rhombohedral InZnScO₄(112̄0) surface in R3m, 5.1 Å slab
functional: GGA-PBEsol
ionisation energy: 5.4 eV

w-BN in P63mc, (11-20) surface, 12.7 Å film
functional: GGA-PBE
ionisation energy: 6.7 eV

GaAl2P3 in P3m1, (11-20) surface, 5.8 Å film
functional: GGA-PBE
ionisation energy: 5.6 eV

hexagonal CdCaGeP₂(112̄0) surface in P6₃mc, 4.0 Å slab
functional: GGA-PBEsol
ionisation energy: 4.4 eV

InP, thin (110)-oriented layer, around 8 angstroms thick, outermost phosphorus swapped out for bismuth
functional: r²SCAN+D3(BJ)
ionisation energy: 3.7 eV

cubic K₂Te(111) surface in Fm3̄m, 19.0 Å slab
functional: HSE06@PBE
ionisation energy: 4.0 eV

monoclinic ordered Hf₀.₅Zr₀.₅O₂(100) surface in C2/m, 17.7 Å slab
functional: GGA-PBEsol
remark: doubtful: the cells may differ in a second way, such as a distortion that only some of them made, so their differences needn't come from the stated change
ionisation energy: 6.8 eV

Sn2S3Se in Pm, sheet, 2 layers
functional: PBE+D3(BJ)
remark: doubtful
ionisation energy: 6.1 eV

C, substitutional oxygen atom in a sheet, site fraction 1/32
functional: GGA-PBE
ionisation energy: 4.0 eV

trigonal ordered PtSe₀.₂₅S₁.₇₅ in P3m1, nanosheet, 1-layer
functional: GGA-PBE
remark: doubtful
ionisation energy: 6.3 eV

SnSi5 in I-4m2, (100) surface, 4.0 Å film, hydrogen-capped
functional: DFT-LDA
ionisation energy: 4.8 eV

rhombohedral KO₃Br(112̄0) surface in R3m, 8.9 Å slab
functional: PBE+D4
ionisation energy: 6.5 eV

trigonal ordered ZnS₀.₅Se₀.₅(112̄0) surface in P3m1, 5.8 Å slab
functional: HSE06@PBE
ionisation energy: 6.8 eV

alpha-PbO, nanosheet, 5L
functional: DFT-LDA
ionisation energy: 4.4 eV

chalcopyrite GaCuSe₂(110) surface, 5.9 Å slab
functional: GGA-PBEsol
ionisation energy: 5.3 eV

monoclinic AlGaO₃(100) surface in C2/m, 5.8 Å slab
functional: GGA-PBEsol
ionisation energy: 6.9 eV